Computed values

With vdW-DF2, we obtain for chalcopyrite AgGaSe2 an incompressibility of 40 GPa. Experimentally, AgGaSe2 (I-42d) has a bulk modulus of 59.8 GPa (chalcopyrite).
Calculations on brucite (Mg(OH)2) with optB86b-vdW yield an enthalpy of formation of -1.8 eV per atom. In experiments on it, the formation enthalpy is -925 kJ/mol (trigonal).